First-principles data

At the r2SCAN+rVV10 level, NH4Cl (space group P-43m, cubic) shows an atomic volume of 9.1 Å^3/atom.
According to PBE, Mg3Sn13 (space group Im-3m) has a ρ_calc of 6.27 g/cm3, an E_compound − E_competing phases of 53 meV per atom, a cohesive energy per atom of 2.86 eV atom⁻¹ and a DOS at E_F of 0.38 per eV per atom.
According to r2SCAN, MgGeB2O6 (space group C2/c, monoclinic) has a ρ_calc of 4.42 g/cm3, an E_compound − E_competing phases of 64 meV per atom and a cohesive energy per atom of 5.92 eV atom⁻¹.
According to r2SCAN+rVV10, Cs2CeAt6 (space group P63mc, hexagonal) has a magnetization M of 0.00 μB/atom.